Formula & System & Method & Remark & d_min(O–Hf) [Å] & Length of the longest oxygen–hafnium bond [Å] & r(O_surf–In_ads) [Å] \\
\hline
hydroxylated m-HfO₂(1̄11) with terminal and bridging OH coverages of 2.3 and 2.3 nm⁻² & surface O atom (bonded to 2 Hf, and to In of the adsorbate; 0.7 Å below the adsorbate-free surface's top heavy atom) beside the adsorbed product of the step O-H* + InMe3 → O-InMe2* + CH4, areal coverage of 0.76 per square nanometer & r2SCAN+rVV10 & the product may have lower forms & 2.05 & 2.07 & 2.14 \\